DFT results

formula  space group  functional  spin polarisation of current [%]
orthorhombic Sr₆MgAu  Amm2  r2SCAN  -25
tetragonal Mo₂CoB₂  P4/mbm  r2SCAN  -8
Fr2YbF4  I4/mmm  r2SCAN  10
monoclinic Ba₄AgIn  C2/c  r2SCAN  5